DD-RSH-CAM predicts that Rh₂Ti₂AsP [P4̄m2] has a calculated electronic band gap of 1.51 eV.
LDA gives Al₂RuTi [F4̄3m] (+1.2% equibiaxial strain in (001)) a calculated electronic band gap of 0.46 eV.
PBEsol gives Mo3Zn [Pm-3n] an atomic volume of 14.7 Å³ per atom.
PBEsol predicts that Nb₂Zr₂CN [P3m1] has a formation enthalpy of -0.85 eV atom⁻¹.
PBEsol predicts that SrMg2PtGe [I4mm] has a B0 of 61 GPa.
r2SCAN+D3(BJ)-ATM gives IrCsTe₂ [R3̄m] (+1.5% uniaxial deformation along [0001]) (remark: doubtful) a direction-averaged optical dielectric constant of 10.76 and a zero-frequency electronic refractive index (directional average) of 3.280.
PBEsol gives ZnHg₂SSe₂ [Imm2] a formation enthalpy of -0.36 eV atom⁻¹.
HSE06 gives AlScIn₂O₆ [R3̄] a calculated Eg^dir of 4.042 eV.
r2SCAN predicts that Mn3Fe [Pm-3m] (remark: doubtful) has an alloy formation energy referenced to the Fm3̄m phases of iron and manganese of -22.01 meV atom⁻¹.
r2SCAN predicts that Al₂GaN₃ [I4̄m2] (at 1.5 gigapascals) has a unit cell dimension a of 3.116 Å, a lattice parameter c of 13.18 Å, a mass per unit volume of 4.300 g/cm³, an average nearest-neighbour interatomic distance of 1.896 Å, a shortest Al nearest-neighbour distance of 1.885 Å and a largest Al–ligand distance in the first coordination shell of 1.892 Å.
PET-OMAD-S (machine-learned potential) gives Hf3CN2 [Immm] a wavenumber of the lowest-lying optical phonon at the Brillouin zone centre (negative if imaginary) of 138.1 cm^-1.
HSE06 predicts that BiLa₆PSe₄ [C2/m] has a calculated electronic band gap of 0.00 eV.